Calculated properties

formula, symmetry, method, elastic stiffness constant C33 [GPa], elastic stiffness constant C44 [GPa], elastic stiffness constant C66 [GPa]
scheelite-type PbWO4, #88, AM05, 89.3, 22.3, 36.6
spinel CdCr2Se4, Fd-3m, HSE, 98.8, 38.7, 38.7